Formula; System; Functional; Remark; Vertical CTL from q = -1 to q = 0 with respect to the Si0.5Ge0.5 VBM [eV]; Franck-Condon shift in the final state of the -1 → 0 charge transition [eV]; ΔQ (0/-1) [amu^½ Å]
near-interface Ge vacancy in SiO2/Si0.5Ge0.5(001) (Si0.5Ge0.5 pseudomorphic to Si); at a depth of 2.0 Å in the Si0.5Ge0.5 from interface 2, with 1 Ge + 3 Si as nearest neighbors; HSE; "one site in one model; one charge is only metastable; the defect moves or rebonds away from this site; includes a wider rearrangement of the stack; not converged with the cell's size; this method missed its lab check; includes rebonding"; -0.16; 1.20; 5.9